Nb2Fe3Al [P63/mmc]; r²SCAN; stiffness matrix element C13: 90.71 GPa; stiffness matrix element C33: 330.4 GPa; stiffness matrix element C44: 76.97 GPa; largest single-site spin moment (m<sub>max</sub>): 2.129 Bohr magnetons; Poisson's ratio ν<sub>H</sub> in the Hill approximation: 0.256; polycrystalline P-wave velocity: 6.448 km s⁻¹